We ran GGA-PBEsol on GaCr2C in R3m and found that its cell volume per atom is 10.7 Å3/atom.

We ran MACE-MPA-0 (machine-learned potential) on TaZrC2 in P4/nmm and found that its cell volume per atom is 12.1 Å3/atom.